Computed values

Calculations on the nearest metal to an H on metal at an O vacancy holding one H (charge -1; with two electrons trapped on metals) in amorphous indium gallium zinc oxide with an atomic ratio of In:Ga:Zn = 4:2:3 with HSE06 ΔSCF on r²SCAN geometries (remark: not checked against measurements; a learned potential made the glass; most sites may ionize in a larger cell; most sites are probably less stable than at charge +1) yield a dispersion (1 s.d.) of zinc 2p core-level shifts among the 8 such sites occupied by zinc of 0.21 eV.

With LDA + Kubo-Greenwood on PBEsol geometries, we obtain for sulfur atoms randomly occupying silicon lattice sites in titanium disilicide (TiSi<sub>2</sub>) (Fddd, no. 70) (concentration 4% on the silicon sublattice, 2.9 per 100 sites overall, frozen ions, orientationally averaged) (remark: the extrapolation to zero broadening is over 20% unsure) a ρ<sub>res</sub> of 15.6 μΩ cm and a specific residual resistivity of the defects ρ<sub>0</sub>/c of 5.5 μΩ cm per % of sites.

Calculations on the gas-phase dissociative ionization e⁻ + BMe3(NMe3) → BMe2(NMe3) + CH3⁺ + 2 e⁻ with CCSD(T)//ωB97X-D3(BJ) (remark: not checked against measurements) yield a thermodynamic threshold (T = 0 K) of 13.85 eV.

Calculations on the reaction O-TiCl3* + H2O → O-TiCl2(OH)* + HCl (co-reactant's ligand exchange; following O-H* + TiCl4 → O-TiCl3* + HCl; the grafted Ti is bonded to one O and one OH of the surface) on a-HfO<sub>2</sub> slab with a surface OH concentration of 6.7 per nm² (1.19 nm² surface cell) with transition-state theory on HSE06-D3(BJ)//r²SCAN+rVV10 (remark: r2SCAN+rVV10 missed its lab check on barriers; one patch of a glass that a learned potential made; the products lie above the transition state) yield a common logarithm of the rate coefficient in s⁻¹ for reaction from the adsorbed state at T = 300 °C of 8.0 and a common logarithm of the rate coefficient in s⁻¹ for reaction from the adsorbed state at T = 400 °C of 8.6.

Calculations on the reaction O-H* + TiCl4 → O-TiCl3* + HCl (first ligand exchange) on monoclinic ZrO<sub>2</sub>(-111) hydroxylated to 2.3 terminal OH/nm² and 2.3 bridging OH/nm², with 2.3 H<sub>2</sub>O/nm² (1.33 nm² surface cell) with HSE06-D3(BJ)//r²SCAN+rVV10 (remark: r2SCAN+rVV10 missed its lab check on barriers; a lower path may exist; other bonds change too) yield an intrinsic activation energy (adsorbed state to transition state) of 0.91 eV, an E(TS) − E(separated reactants) of -1.54 eV, a reverse activation energy from an intermediate of 1.01 eV and an overall barrier E<sub>b</sub> (biggest climb from any state to a downstream state, up to and including desorption) of 0.94 eV.

With DD-PBE0 on HSE06 geometries, we obtain for gallium-site cadmium in gallium nitride (GaN) (charge 0, spin 1/2, about Cs symmetry, nucleus: Ga with 4 N at 1.93 to 1.94 Å, 1.94 Å from the atom with the most spin, mean of 2 alike) a ⁶⁹Ga nuclear quadrupole coupling eQV_zz/h of 10.8 MHz and a net unpaired spin inside the atomic Voronoi polyhedron of -0.005 electrons.

With DFT-HSE06, we obtain for a germanium–oxygen defect pair (Ge<sub>Si</sub>–O<sub>C</sub>) in 4H-silicon carbide (P6<sub>3</sub>mc, no. 186) (4H polytype, charge +1, spin 1/2, on the hexagonal site of C and the quasi-cubic site of Si, about Cs symmetry, nucleus: C with 3 Si at 1.86 to 1.87 Å and 1 Ge at 1.93 Å, 1.93 Å from the atom with the most spin) an isotropic ¹³C hyperfine coupling constant of 11.8 MHz, a b(¹³C) (where A∥ = a + 2b) of 5.34 MHz, a net unpaired spin inside the atomic Voronoi polyhedron of 0.057 electrons, an atomic s spin population ρ<sub>s</sub> (PAW sphere) of 0.002 electrons and an integrated p spin density inside the atomic PAW sphere of 0.022 electrons.

With DFT-r2SCAN, we obtain for a vacancy of Si in ZrSiO4 (I41/amd) (net spin 1 μB at charge -3 and 0 μB at charge -4) (remark: one charge is never the lowest (negative U); such energies were too low in their lab check) a vertical optical emission energy, conduction band to defect, charge -3 before capture of 1.75 eV, a vertical defect-to-conduction-band transition energy, initial charge -4 of 4.24 eV, a vertical emission energy for radiative hole capture at charge state -4 of 1.00 eV and an E<sub>abs</sub> for hole photoemission to the valence band from q = -3 (vertical) of 3.48 eV.